Relaxed structures from a DFT study of the reaction Hf-O + H2 → Hf-H + H-O of one molecule with one Hf-O bond in amorphous HfAl2O5

They can include metastable forms, forms that only their symmetry keeps from distorting, and reference structures, such as a clean host or a free molecule. Many lattices were held, and may come from another functional. Learned potentials proposed many of the starting structures, and made any amorphous part.

A cell of the film with the gas or its products, at a minimum along the reaction's path (28 Al, 2 H, 14 Hf and 70 O atoms), relaxed in r2SCAN+rVV10:
114
Lattice="10.7325 -0.2375 -0.228 -0.2311 10.6139 0.0199 -0.227 0.023 10.953" pbc="T T T"
O 9.48 0.081 -0.045
Hf 3.802 6.588 0.001
Al 9.069 7.266 -0.014
Hf 8.86 2.076 0.347
O 10.512 8.481 0.345
Al 5.49 3.407 0.45
O 4.451 4.792 0.398
O 5.6 9.823 0.399
Hf 0.455 5.331 0.662
O 1.973 6.537 0.694
Al 6.241 8.211 0.684
Al 4.645 0.288 1.075
O 0.291 2.511 1.088
O 7.157 3.382 1.122
O 7.933 8.265 1.081
O 2.809 10.047 1.176
O 4.733 2.04 1.303
O 9.532 6.04 1.3
Al 8.066 4.947 1.423
O 4.989 7.317 1.534
Hf 9.46 9.7 1.672
O 8.555 1.005 2.08
O 0.721 0.146 2.343
Al 1.063 1.862 2.518
O 1.136 4.627 2.555
O 7.063 6.007 2.55
O 8.978 3.769 2.659
O 4.879 0.178 2.941
H 10.076 5.997 2.92
O 2.692 1.61 3.144
Al 7.957 2.335 3.103
Hf 2.347 10.098 3.135
Al 4.505 2.117 3.197
Al 5.299 6.599 3.195
O 4.22 3.976 3.366
O 9.133 8.6 3.372
Al 10.54 3.911 3.515
Al 2.687 4.9 3.484
Al 7.813 7.399 3.456
H 10.424 5.925 3.592
O 3.468 6.482 3.566
O 6.314 2.525 3.682
O 6.209 8.21 3.653
O 1.305 8.526 3.693
O 0.124 2.409 3.868
Al 5.232 9.584 4.139
O 3.61 9.067 4.481
O 8.452 1.55 4.672
Al 5.437 4.019 4.796
O 5.693 5.828 4.85
Al 2.619 7.579 4.786
Al 10.149 1.154 4.87
O 1.91 4.139 4.913
O 8.609 6.718 4.886
O 1.159 6.569 5.037
O 4.539 2.194 5.147
Hf -0.248 8.232 5.107
O 0.122 10.513 5.075
O 10.024 4.24 5.188
O 5.926 10.265 5.632
Hf 6.699 1.681 5.822
O 7.028 3.773 5.779
Al 0.75 5.278 6.121
Hf 8.477 5.186 6.169
Hf 2.91 3.023 6.251
O 4.437 4.353 6.434
O 3.48 7.005 6.352
O 1.455 8.727 6.427
Al 5.063 6.204 6.549
O 9.597 8.842 6.535
O -0.143 1.787 6.766
O 10.39 6.206 6.782
O 2.417 1.269 7.043
O 6.178 7.604 7.106
Al 5.747 9.276 7.101
Hf 0.565 10.476 7.138
O 8.123 1.123 7.344
O 1.507 4.315 7.345
O 5.661 2.142 7.511
Al 9.437 2.273 7.648
O 8.949 3.918 7.867
O 4.198 9.189 7.861
O 8.156 6.203 7.954
Hf 2.614 7.998 7.984
Hf 9.819 7.607 8.148
Al 5.104 3.783 8.166
O 5.661 5.464 8.165
O 3.357 3.121 8.504
O 2.008 10.076 8.577
O 6.275 10.133 8.596
O 10.267 9.82 8.699
Al 2.947 1.162 8.79
Al 6.672 6.847 8.84
Al 2.27 4.523 8.878
O 2.996 6.104 8.994
Al 5.936 1.437 9.104
O 0.922 7.938 9.145
Hf 8.322 10.437 9.089
O 9.9 1.818 9.269
Al 8.664 4.991 9.318
O 8.195 8.3 9.354
Al 4.717 9.443 9.612
O 4.421 0.645 9.663
O 5.64 3.129 9.729
O 9.945 6.183 9.809
O 7.394 1.327 10.003
O 5.522 7.735 9.955
O 3.144 8.571 10.13
O 1.786 1.188 10.17
O 1.178 4.09 10.176
Al 0.625 2.425 10.392
O 7.462 5.946 10.409
Hf 1.233 9.538 10.436
O 9.133 3.975 10.726

A cell of the film with the gas or its products, at a minimum along the reaction's path (28 Al, 2 H, 14 Hf and 70 O atoms), relaxed in r2SCAN+rVV10:
114
Lattice="10.7325 -0.2375 -0.228 -0.2311 10.6139 0.0199 -0.227 0.023 10.953" pbc="T T T"
O 9.486 0.078 -0.051
Hf 3.781 6.576 0.019
Al 9.032 7.226 -0.026
Hf 8.856 2.072 0.333
O 10.489 8.448 0.347
O 4.458 4.788 0.404
O 5.6 9.816 0.405
Al 5.504 3.411 0.451
Hf 0.417 5.307 0.669
O 1.951 6.505 0.704
Al 6.225 8.198 0.684
Al 4.644 0.291 1.067
O 0.294 2.522 1.096
O 7.174 3.393 1.133
O 7.917 8.233 1.101
O 2.814 10.041 1.176
O 4.745 2.045 1.305
O 9.474 5.996 1.288
O 4.977 7.311 1.543
Al 8.056 4.924 1.564
Hf 9.454 9.682 1.659
O 8.558 1.008 2.071
O 0.727 0.109 2.319
Al 1.057 1.819 2.504
O 1.084 4.68 2.602
O 7.032 6.009 2.583
O 8.977 3.769 2.729
O 4.875 0.178 2.941
H 10.207 6.583 2.905
O 2.687 1.604 3.131
Al 7.957 2.311 3.118
Hf 2.367 10.094 3.14
Al 4.497 2.124 3.195
Al 5.288 6.605 3.215
O 4.195 3.983 3.384
Al 7.805 7.432 3.438
O 9.095 8.669 3.401
Al 2.659 4.924 3.523
H 0.092 6.665 3.534
O 3.473 6.493 3.593
O 6.31 2.528 3.68
O 6.198 8.215 3.659
O 1.34 8.53 3.72
Al -0.164 4.078 3.781
O 0.11 2.347 3.857
Al 5.237 9.596 4.146
O 3.623 9.08 4.508
O 8.442 1.515 4.677
Al 5.425 4.017 4.803
O 8.631 6.691 4.822
Al 2.631 7.596 4.826
Al 10.137 1.098 4.867
O 1.878 4.077 4.909
O 5.698 5.824 4.867
O 1.207 6.52 5.026
O 4.533 2.183 5.145
Hf -0.246 8.196 5.083
O 0.149 10.487 5.069
O 10.028 4.242 5.181
O 5.927 10.265 5.642
Hf 6.691 1.678 5.83
O 7.023 3.764 5.779
Hf 8.467 5.191 6.145
Al 0.744 5.269 6.128
Hf 2.905 3.002 6.257
O 4.424 4.342 6.435
O 3.49 7 6.374
O 1.465 8.689 6.425
O 9.604 8.823 6.514
Al 5.065 6.197 6.558
O 10.389 6.218 6.75
O -0.15 1.756 6.755
O 2.417 1.251 7.052
O 6.172 7.605 7.11
Al 5.734 9.274 7.107
Hf 0.57 10.446 7.128
O 8.113 1.124 7.348
O 1.506 4.309 7.349
O 5.644 2.131 7.515
Al 9.44 2.265 7.635
O 8.957 3.916 7.837
O 8.157 6.206 7.918
O 4.188 9.188 7.872
Hf 2.615 7.982 8.003
Hf 9.811 7.604 8.142
Al 5.096 3.775 8.171
O 5.661 5.452 8.158
O 3.351 3.109 8.513
O 1.999 10.061 8.587
O 6.265 10.135 8.598
O 10.258 9.801 8.687
Al 2.936 1.148 8.802
Al 6.668 6.841 8.834
Al 2.267 4.513 8.886
O 2.994 6.092 9.007
Al 5.928 1.424 9.107
O 0.914 7.926 9.148
Hf 8.318 10.432 9.084
O 9.901 1.799 9.254
Al 8.656 4.982 9.297
O 8.186 8.302 9.346
Al 4.71 9.433 9.621
O 4.411 0.638 9.682
O 5.646 3.121 9.731
O 9.937 6.171 9.802
O 7.384 1.313 10.011
O 5.512 7.732 9.954
O 3.133 8.558 10.142
O 1.772 1.173 10.179
O 1.18 4.08 10.184
O 7.449 5.955 10.339
Al 0.617 2.42 10.39
Hf 1.22 9.523 10.444
O 9.157 3.941 10.673

A cell of the film after the reaction (28 Al, 2 H, 14 Hf and 70 O atoms), relaxed in r2SCAN+rVV10:
114
Lattice="10.7325 -0.2375 -0.228 -0.2311 10.6139 0.0199 -0.227 0.023 10.953" pbc="T T T"
O 9.276 4.044 -0.074
O 9.454 0.094 -0.029
Al 9.102 7.345 0.001
Hf 3.722 6.59 0.079
Hf 8.791 2.092 0.37
O 5.585 9.838 0.413
Al 5.395 3.379 0.495
O 4.448 4.827 0.457
O -0.191 8.771 0.637
Al 6.238 8.224 0.714
O 1.907 6.403 0.825
Hf 0.556 5.022 0.85
Al 4.612 0.252 1.133
O 0.181 2.62 1.056
O 7.074 3.348 1.09
O 7.935 8.251 1.189
O 2.759 10.071 1.204
O 4.677 2.001 1.358
Al 7.951 4.925 1.353
O 9.55 6.109 1.405
O 4.956 7.353 1.557
Hf 9.589 9.83 1.73
O 8.607 0.993 2.094
O 1.953 3.912 2.078
H 9.913 6.497 2.218
O 0.791 0.407 2.31
Al 1.281 2.211 2.489
O 7.023 6.012 2.519
O 8.774 3.765 2.724
H 0.288 5.246 2.92
O 4.792 0.094 2.965
Al 7.967 2.219 3.168
Al 5.319 6.582 3.207
Hf 2.304 10.173 3.185
Al 4.582 2.056 3.277
Al 2.905 4.702 3.34
Al 7.823 7.468 3.314
O 2.761 1.635 3.379
O 4.523 3.953 3.385
O 9.164 8.662 3.361
O 3.474 6.377 3.525
Al 10.275 3.925 3.601
O 6.357 2.056 3.703
O 6.217 8.213 3.652
O 1.245 8.575 3.657
O 0.158 2.526 3.84
Al 5.189 9.538 4.163
O 3.569 8.986 4.478
O 8.554 1.582 4.739
O 8.689 6.656 4.698
Al 2.579 7.492 4.684
O 2.006 4.208 4.826
Al 10.258 1.236 4.869
O 5.688 5.898 4.936
O 1.028 6.604 4.922
Al 5.416 4.101 4.96
Hf -0.274 8.261 5.121
O 0.166 10.567 5.079
O 4.603 2.295 5.231
O 9.984 4.233 5.286
O 7.06 3.78 5.68
O 5.875 10.254 5.652
Hf 6.723 1.655 5.818
Al 0.742 5.332 6.063
Hf 2.881 3.042 6.224
Hf 8.438 5.266 6.177
O 3.379 6.974 6.347
O 4.402 4.401 6.501
O 1.376 8.719 6.478
Al 5.004 6.249 6.609
O 9.542 8.862 6.551
O -0.102 1.85 6.794
O 10.357 6.246 6.765
O 2.423 1.267 7.015
O 6.157 7.61 7.141
Al 5.724 9.28 7.126
Hf 0.547 10.493 7.153
O 8.146 1.106 7.343
O 1.522 4.384 7.281
O 5.73 2.209 7.53
Al 9.412 2.312 7.635
O 8.902 3.956 7.899
O 4.179 9.145 7.889
O 8.143 6.239 7.998
Hf 2.572 7.998 7.998
Al 5.067 3.796 8.206
O 5.651 5.475 8.215
Hf 9.82 7.629 8.181
O 3.304 3.123 8.488
O 1.994 10.086 8.579
O 6.259 10.14 8.603
O 10.255 9.839 8.716
Al 2.925 1.181 8.775
Al 2.223 4.539 8.852
Al 6.651 6.859 8.885
O 2.96 6.108 9.048
Hf 8.533 -0.15 9.075
Al 5.897 1.452 9.113
O 0.909 7.949 9.194
O 9.825 1.852 9.277
Al 8.689 5.035 9.377
O 8.203 8.325 9.412
O 4.391 0.634 9.627
Al 4.696 9.44 9.635
O 5.522 3.107 9.771
O 9.934 6.209 9.893
O 7.359 1.344 9.999
O 5.525 7.757 9.985
O 1.103 4.064 10.109
O 1.754 1.196 10.165
O 3.117 8.573 10.174
Al 0.564 2.398 10.378
O 7.465 5.973 10.51
Hf 1.234 9.575 10.457

A cell of the film after the reaction (28 Al, 2 H, 14 Hf and 70 O atoms), relaxed in r2SCAN+rVV10:
114
Lattice="10.7023 0.4296 -0.0878 0.433 10.5513 0.0569 -0.091 0.0595 11.0292" pbc="T T T"
O 6.885 6.757 0.021
Al 9.384 4.613 0.348
O 1.962 4.604 0.366
Al 3.585 5.704 0.441
O 0.229 1.106 0.537
O 5.599 2.11 0.742
O 7.753 4.082 0.741
O 9.899 6.257 0.726
O 4.342 7.439 0.797
Al 4.006 1.251 1.174
O 9.748 9.561 1.189
Al 6.002 7.648 1.261
O 6.801 9.272 1.275
O 2.58 2.259 1.361
O 10.723 3.942 1.528
O 1.119 7.039 1.723
O 2.829 9.669 1.728
Al 7.152 2.976 2.055
Al 10.506 2.215 2.169
O 3.625 5.052 2.154
Al 8.338 9.163 2.177
Hf 0.947 9.014 2.276
O 8.762 2.167 2.432
Hf 1.939 3.889 2.417
O 8.363 7.417 2.465
Hf 10.31 6.649 2.749
O 4.197 0.664 2.803
O 5.877 6.876 2.861
O 6.618 4.505 2.969
O 0.115 0.215 3.267
Al 4.93 4.953 3.286
Al 7.48 6.094 3.261
O 6.575 1.87 3.379
Al 3.546 9.808 3.387
O 1.045 2.469 3.605
O 9.072 5.322 3.731
O 8.393 10.053 3.65
O 10.432 8.364 3.8
O 2.239 8.511 3.826
O 1.165 5.228 3.857
Al 8.182 1.333 3.992
Al 5.004 1.619 4.051
O 4.441 3.353 4.198
O 4.764 8.922 4.279
Al 1.037 1.026 4.582
Al 5.522 7.404 4.664
O 2.573 0.238 4.79
O 4.565 5.891 4.763
O 7.211 6.63 4.98
Al 9.519 9.452 4.988
O 8.576 2.786 5.077
O 8.994 0.549 5.434
O 5.163 0.661 5.519
Al 1.847 8.124 5.454
Hf 8.62 4.624 5.587
Al 1.283 4.98 5.581
Al 4.522 9.754 5.916
Hf 4.588 4.3 6.105
O 2.542 3.885 6.176
O 0.432 8.933 6.185
O 0.475 1.375 6.267
O 10.672 4.551 6.253
O 6.708 4.492 6.414
O 1.533 6.57 6.352
O 5.806 8.263 6.365
O 8.709 8.613 6.369
Al 7.49 7.332 6.593
O 3.022 8.853 6.589
Al 9.062 1.67 6.782
Al 1.601 2.624 7.04
O 9.027 6.268 7.063
Al 5.625 1.053 7.22
O 5.109 2.759 7.203
O 7.322 1.474 7.351
O 4.418 5.911 7.414
O 2.636 1.26 7.493
O 8.776 3.39 7.544
Hf 10.304 7.954 7.536
Hf 1.646 10.23 7.622
Al 6.925 3.229 7.707
H 5.298 6.147 7.795
O 5.011 10.197 7.757
O 6.778 7.075 8.223
Al 5.63 8.546 8.244
O 10.046 0.684 8.303
Hf 2.732 6.783 8.334
Hf 9.99 4.759 8.402
O 1.253 8.332 8.522
O 1.026 3.144 8.585
O 0.478 5.988 8.845
H 2.8 5.034 8.903
Al 3.566 0.881 9.022
O 4.151 8.055 9.092
O 5.365 1.352 9.207
O 6.445 3.764 9.304
O 9.436 8.256 9.451
O 6.838 9.12 9.512
O 2.546 10.414 9.467
O 8.441 5.6 9.703
Al 7.799 7.416 9.675
O 3.304 2.438 9.962
O 10.079 3.758 10.143
Al 5.01 3.057 10.159
O 2.421 6.89 10.417
Hf 10.243 10.853 10.42
Al 6.735 5.07 10.505
O 8.005 0.929 10.604
Hf 1.356 2.864 10.634
Hf 0.394 6.997 10.73
Hf 6.662 10.7 10.691
O 4.887 4.798 10.836
Hf 3.11 8.931 10.852
O 4.528 10.537 11.022
O 1.002 8.97 11.056

A cell of the film with the gas or its products, at a minimum along the reaction's path (28 Al, 2 H, 14 Hf and 70 O atoms), relaxed in r2SCAN+rVV10:
114
Lattice="10.7023 0.4296 -0.0878 0.433 10.5513 0.0569 -0.091 0.0595 11.0292" pbc="T T T"
O 6.916 6.713 0.033
O 4.671 10.437 0.123
O 2.016 4.584 0.325
Al 9.413 4.576 0.316
Al 3.627 5.693 0.45
O 0.279 1.066 0.574
O 9.966 6.218 0.671
O 5.612 2.096 0.769
O 7.782 4.066 0.754
O 4.368 7.41 0.801
Al 4.041 1.219 1.245
O 9.805 9.486 1.154
O 2.633 2.248 1.32
Al 6.032 7.618 1.267
O 6.833 9.233 1.307
O 10.768 3.915 1.52
O 1.189 6.987 1.675
O 2.861 9.659 1.755
Al 7.169 2.96 2.055
Al 8.392 9.104 2.139
Al 10.538 2.18 2.176
O 3.661 5.033 2.167
Hf 0.995 8.955 2.256
O 8.787 2.147 2.424
Hf 1.987 3.848 2.412
O 8.403 7.362 2.436
Hf 10.349 6.595 2.691
O 4.148 0.675 2.892
O 5.91 6.861 2.874
O 6.626 4.475 2.981
Al 7.509 6.053 3.24
O 0.111 0.147 3.289
Al 4.934 4.896 3.349
O 6.585 1.839 3.368
Al 3.564 9.758 3.421
O 1.109 2.38 3.573
O 8.464 10.033 3.578
O 9.108 5.293 3.719
O 10.496 8.33 3.731
O 1.176 5.18 3.818
O 2.3 8.424 3.795
Al 8.188 1.291 3.956
Al 5.02 1.641 4.08
O 4.432 3.337 4.21
O 4.804 8.892 4.294
Al 1.045 0.96 4.588
Al 5.559 7.365 4.661
O 4.583 5.877 4.823
Al 9.586 9.433 4.904
O 8.611 2.771 5.046
O 7.238 6.541 4.973
O 2.955 10.629 4.956
O 8.895 0.489 5.449
Al 1.854 8.109 5.416
O 5.168 0.636 5.506
Al 1.267 4.957 5.546
Hf 8.594 4.635 5.582
Al 4.561 9.692 5.934
O 2.497 3.801 6.043
O 0.484 8.996 6.139
O 0.39 1.36 6.239
Hf 4.524 4.333 6.219
O 10.687 4.487 6.238
O 8.823 8.436 6.165
O 1.39 6.582 6.281
O 6.689 4.487 6.431
O 5.855 8.208 6.364
Al 9.034 1.781 6.615
Al 7.53 7.276 6.571
O 3.088 8.63 6.642
Al 1.523 2.644 6.978
O 9.054 6.193 7.058
Al 5.655 1.056 7.18
O 5.077 2.734 7.24
O 7.327 1.542 7.287
O 2.573 1.265 7.433
O 8.782 3.411 7.512
Hf 10.345 7.884 7.46
O 3.918 5.544 7.643
Hf 1.59 10.256 7.629
Al 6.917 3.249 7.717
H 8.543 10.048 7.665
O 5.055 10.181 7.716
Hf 2.83 7.028 8.214
O 6.935 7.144 8.225
Al 5.746 8.53 8.257
O 10.182 0.74 8.423
Hf 10.023 4.737 8.395
H 8.404 9.817 8.355
O 1.203 8.363 8.497
O 1.108 3.206 8.571
O 0.566 5.942 8.778
Al 3.579 0.921 8.898
O 4.252 8.113 9.093
O 5.374 1.292 9.222
O 6.481 3.701 9.341
O 2.669 10.37 9.423
O 9.509 8.152 9.45
O 6.85 9.094 9.612
O 8.468 5.538 9.71
Al 7.872 7.369 9.712
O 3.323 2.441 9.889
O 10.113 3.693 10.125
Al 5.025 3.017 10.166
O 2.521 6.826 10.288
Al 6.748 5.035 10.507
Hf 10.28 10.828 10.465
O 8.031 0.893 10.634
Hf 1.394 2.835 10.619
Hf 0.487 6.955 10.673
Hf 6.67 10.688 10.743
O 4.895 4.767 10.819
Hf 3.193 8.953 10.875
O 1.089 8.938 11.038

A cell of the film with the gas or its products, at a minimum along the reaction's path (28 Al, 2 H, 14 Hf and 70 O atoms), relaxed in r2SCAN+rVV10:
114
Lattice="10.7023 0.4296 -0.0878 0.433 10.5513 0.0569 -0.091 0.0595 11.0292" pbc="T T T"
O 1.169 8.772 0.043
O 6.914 6.698 0.101
Al 9.408 4.51 0.295
O 1.957 4.6 0.299
Al 3.637 5.685 0.442
O 0.246 0.953 0.5
O 5.614 2.054 0.736
O 7.78 4.015 0.742
O 9.975 6.105 0.794
O 4.361 7.419 0.792
Al 4.032 1.195 1.205
O 9.82 9.528 1.214
O 2.628 2.237 1.295
Al 6.016 7.658 1.278
O 6.826 9.281 1.293
O 10.789 3.772 1.403
O 2.888 9.659 1.735
O 1.188 6.962 1.762
Al 10.528 2.093 2.115
Al 7.181 2.965 2.079
O 3.638 5.013 2.153
Hf 1.005 8.963 2.242
Al 8.386 9.158 2.155
Hf 1.942 3.836 2.366
O 8.793 2.148 2.463
O 8.404 7.417 2.474
Hf 10.323 6.609 2.763
O 4.187 0.663 2.857
O 6.592 4.502 2.942
O 5.906 6.925 2.878
Al 7.483 6.079 3.221
O 0.128 0.129 3.312
Al 4.898 4.85 3.348
O 6.581 1.857 3.385
Al 3.584 9.768 3.416
O 1.093 2.377 3.514
O 8.478 10.078 3.611
O 9.066 5.264 3.677
O 1.147 5.132 3.816
O 10.512 8.327 3.813
O 2.298 8.478 3.816
Al 8.18 1.341 4.018
Al 5.015 1.629 4.095
O 4.437 3.326 4.239
O 4.811 8.918 4.335
Al 1.092 1.002 4.562
Al 5.551 7.375 4.657
O 4.591 5.872 4.799
O 2.582 0.15 4.871
Al 9.643 9.502 4.879
O 7.255 6.575 4.952
O 8.54 2.789 5.109
Al 1.806 8.106 5.418
O 8.919 0.527 5.51
O 5.191 0.639 5.541
Hf 8.618 4.647 5.57
Al 1.291 4.966 5.551
Al 4.523 9.729 5.959
O 2.515 3.804 6.057
O 0.52 1.413 6.213
Hf 4.54 4.394 6.243
O 10.627 4.616 6.213
O 8.52 8.637 6.196
O 0.403 8.949 6.167
O 1.574 6.56 6.261
O 5.774 8.08 6.417
O 6.719 4.652 6.524
Al 7.383 7.108 6.649
O 3.009 8.735 6.647
H 8.211 9.491 6.565
Al 9.071 1.725 6.812
Al 1.674 2.605 7.029
O 9.038 6.362 7.06
Al 5.641 1.073 7.242
O 5.162 2.784 7.18
O 7.344 1.506 7.39
O 2.689 1.234 7.498
O 8.782 3.461 7.523
Hf 1.629 10.298 7.607
Al 6.939 3.281 7.717
O 3.916 5.561 7.695
Hf 10.187 8.1 7.668
O 5.087 10.142 7.733
Hf 2.718 6.997 8.186
H 9.313 9.658 8.178
O 10.201 0.981 8.316
O 6.873 7.092 8.33
Al 5.693 8.491 8.291
Hf 10.049 4.806 8.357
O 1.145 3.277 8.538
O 1.167 8.468 8.53
O 0.567 6.03 8.779
Al 3.583 0.854 9.062
O 4.151 8.144 9.071
O 5.375 1.323 9.192
O 6.478 3.709 9.343
O 2.53 10.431 9.483
O 6.854 9.094 9.594
O 8.477 5.54 9.74
O 9.519 8.06 9.744
Al 7.851 7.37 9.793
O 3.319 2.458 9.905
O 10.114 3.701 10.048
Al 5.023 3.027 10.161
O 2.526 6.797 10.288
Hf 10.3 10.695 10.31
Al 6.752 5.028 10.52
O 8.093 0.83 10.563
Hf 1.353 2.79 10.597
Hf 6.711 10.711 10.7
O 4.901 4.76 10.833
Hf 0.508 6.807 10.791
Hf 3.148 8.909 10.839
O 4.539 10.528 11.002

A cell of the film after the reaction (28 Al, 2 H, 14 Hf and 70 O atoms), relaxed in r2SCAN+rVV10:
114
Lattice="10.7023 0.4296 -0.0878 0.433 10.5513 0.0569 -0.091 0.0595 11.0292" pbc="T T T"
O 1.975 4.637 0.3
Al 9.393 4.566 0.29
O 7.083 6.739 0.319
Al 3.632 5.709 0.404
O 0.272 0.968 0.601
O 5.486 1.948 0.563
O 7.767 4.07 0.716
O 4.415 7.436 0.744
O 10 6.136 0.854
Al 3.991 1.125 1.178
O 9.877 9.621 1.247
O 2.648 2.236 1.314
Al 6.05 7.732 1.327
O 6.856 9.378 1.299
O 0.173 3.369 1.514
O 1.251 6.983 1.724
O 2.995 9.7 1.718
O 3.648 5.086 2.128
Al 10.595 2.138 2.204
Al 7.368 3.23 2.213
Hf 1.126 8.989 2.236
Al 8.414 9.302 2.19
Hf 2.001 3.82 2.441
O 8.896 2.334 2.615
O 8.518 7.59 2.614
O 4.289 0.616 2.811
Hf 10.396 6.695 2.791
O 6.616 4.699 2.954
O 5.966 7.135 2.986
O 6.544 1.944 3.144
O 0.134 0.11 3.308
Al 4.908 4.965 3.325
Al 7.535 6.254 3.272
Al 3.755 9.726 3.425
O 1.129 2.335 3.597
O 9.109 5.335 3.641
O 8.548 10.247 3.634
O 2.529 8.419 3.73
O 10.738 8.465 3.745
O 1.188 5.152 3.825
Al 8.07 1.498 4.044
Al 5.023 1.745 3.972
O 4.371 3.415 4.136
O 4.946 8.986 4.578
Al 1.058 0.894 4.655
O 2.656 0.19 4.783
O 4.666 5.908 4.821
Al 9.916 9.815 4.764
Al 5.668 7.414 4.865
O 7.915 3.029 4.998
O 7.392 6.611 5.063
Al 1.865 8.186 5.308
O 9.024 0.847 5.46
O 5.122 0.893 5.484
Hf 8.595 4.708 5.517
H 8.529 7.987 5.522
Al 1.266 5.003 5.567
O 0.787 9.515 5.768
O 9.247 8.549 5.906
Al 4.393 10.026 5.945
O 2.492 3.821 6.078
Hf 4.474 4.425 6.224
O 10.56 4.704 6.174
O 1.532 6.653 6.181
O 0.675 1.458 6.325
O 6.674 4.771 6.706
O 5.808 7.595 6.69
O 3.021 8.784 6.653
Al 8.966 1.548 7.064
Al 1.854 2.545 7.094
Al 5.573 1.075 7.225
O 5.178 2.853 7.164
O 8.851 6.165 7.234
Al 7.045 6.446 7.184
O 2.873 1.116 7.486
O 7.268 1.444 7.481
O 8.777 3.347 7.461
O 5.351 9.975 7.466
Hf 1.598 10.275 7.577
Al 6.912 3.244 7.718
O 3.785 5.577 7.655
Hf 9.918 7.889 7.763
H 8.074 8.236 7.98
Hf 2.661 7.093 8.093
O 9.985 0.66 8.287
O 0.975 8.422 8.284
Al 5.659 8.421 8.305
Hf 10.025 4.685 8.367
O 1.123 3.167 8.544
O 0.454 5.98 8.773
O 6.499 6.64 8.88
O 4.04 8.299 9.019
O 5.26 1.259 9.088
Al 3.48 0.896 9.201
O 6.513 3.683 9.36
O 2.355 10.522 9.53
O 6.744 9.036 9.646
O 8.598 5.584 9.785
O 9.52 8.232 9.82
O 3.279 2.546 9.879
Al 7.802 7.493 9.876
O 10.089 3.636 10.094
Al 5.008 3.076 10.158
O 2.51 6.819 10.214
Al 6.719 5.192 10.382
O 8.074 0.814 10.529
Hf 10.325 10.706 10.464
Hf 1.351 2.827 10.662
Hf 6.673 10.776 10.662
O 4.899 4.815 10.778
Hf 0.513 6.786 10.798
Hf 3.151 8.895 10.816
O 4.461 10.527 10.897
O 1.1 8.81 11.042

A cell of the film with the gas or its products, at a minimum along the reaction's path (28 Al, 2 H, 14 Hf and 70 O atoms), relaxed in r2SCAN+rVV10:
114
Lattice="10.4811 0.2632 -0.0373 0.2635 10.5905 -0.1359 -0.0382 -0.1349 10.8374" pbc="T T T"
Hf 4.734 6.87 0.024
O 6.57 5.882 0.083
Hf 4.405 10.188 0.174
O 3.76 1.796 0.398
O 7.948 1.783 0.397
O 8.658 7.15 0.426
O 5.851 8.607 0.41
O 8.765 10.015 0.658
O 5.5 3.447 0.829
O 3.317 8.418 0.802
O 2.493 3.863 0.869
Al 9.652 8.493 0.947
Al 1.729 5.484 1.163
O 5.842 0.276 1.434
Hf 1.896 1.936 1.371
O 10.602 5.384 1.426
O 10.143 2.314 1.462
Al 7.593 6.284 1.5
O 7.951 4.536 1.702
Al 9.687 4.029 1.754
O 4.507 6.325 2.001
O 3.2 0.457 2.134
Al 6.353 9.154 2.083
Hf 8.486 0.829 2.265
Hf 5.123 1.913 2.295
Al 3.395 7.808 2.472
O 2.114 6.486 2.618
O 7.16 7.58 2.58
O 9.851 8.353 2.77
O 7.066 2.271 3.039
O 4.804 8.891 2.994
O 7.661 9.993 3.088
O 10.26 0.286 3.171
O 4.016 3.464 3.335
Al 4.708 5.151 3.296
O 1.635 2.072 3.384
O 2.364 8.948 3.413
O 9.428 3.736 3.477
Al 7.657 3.874 3.608
Al 3.771 10.247 3.557
O 6.376 5.115 3.818
Al 8.273 8.272 3.783
Al 0.641 8.834 3.829
O 4.995 0.769 4.063
Al 1.864 6.019 4.296
Al 2.559 3.18 4.401
O 1.262 4.399 4.429
Al 0.839 0.796 4.454
O 3.644 5.685 4.658
O 8.577 6.728 4.714
O 2.582 0.468 5.034
Al 10.093 3.95 5.092
O 0.841 7.207 5.128
O 7.779 9.167 5.276
O 0.541 9.813 5.34
O 8.075 4.127 5.423
O 0.16 2.021 5.544
Hf 6.35 0.312 5.566
Al 7.077 5.765 5.572
O 7.963 1.466 6.019
O 6.002 7.202 5.97
O 3.102 3.345 6.133
Al 9.757 6.653 6.061
Al 4.128 4.818 6.176
O 5.121 9.714 6.3
O 5.821 4.562 6.376
H 9.434 10.03 6.388
Al 3.476 10.353 6.358
O 10.379 5.064 6.493
O 2.872 8.718 6.553
O 5.52 1.767 6.789
Al 1.108 8.598 6.763
H 8.998 10.204 6.985
Hf 9.812 1.271 7.108
Hf 7.082 3.134 7.132
O 8.127 6.344 7.119
O 9.903 8.123 7.061
Hf 7.607 8.367 7.092
O 3.575 6.004 7.287
Hf 4.582 7.773 7.269
O 9.051 3.051 7.646
O 7.272 10.267 7.652
O 3.12 0.865 7.846
Al 2.571 2.847 7.802
O 0.911 10.115 7.775
O 0.96 2.105 8.125
O 1.469 7.48 8.43
Al 4.95 1.39 8.459
O 1.843 4.387 8.535
Hf 10.318 4.356 8.482
O 6.224 7.579 8.533
O 7.274 4.556 8.806
O 3.956 2.805 8.919
Al 2.749 5.896 8.906
Al 10.249 7.905 8.942
Al 1.653 0.487 8.979
O 9.111 0.855 9.138
O 6.592 2.119 9.076
O 9.797 6.174 9.099
O 8.521 8.534 9.09
O 3.79 7.578 9.229
Hf 7.742 6.478 9.349
O 5.234 0.019 9.572
Hf 7.658 10.569 9.638
O 2.731 9.851 9.814
O 4.179 5.057 9.887
Al 2.154 8.144 10.131
O 9.354 3.598 10.255
O 0.967 1.212 10.477
Al 9.682 1.852 10.527
Hf 7.147 3.507 10.537
Al 3.941 3.423 10.608
O 2.176 6.303 10.624
O 0.394 8.275 10.605
